TiSiC$_{2}$ (space group P3m1) by PBEsol => lowest optical phonon at the zone centre (negative if imaginary) 200.4 cm⁻¹
HfSi$_{4}$Ge$_{5}$ (space group Cm) by PBEsol => formation energy 0.15 eV per atom
Pb$_{3}$HgO$_{4}$ (space group P4/mmm) by LDA => formation energy -0.87 eV per atom
Zn$_{6}$As$_{3}$BrCl$_{2}$ (space group P31m) by HSE03 => calculated band gap 0.00 eV